Simulation summary

Q: What does r²SCAN give for RbNbO(P$_2$O$_7$) (P2$_1$/c, monoclinic)?
A: The volume is 15.6 Å³/atom.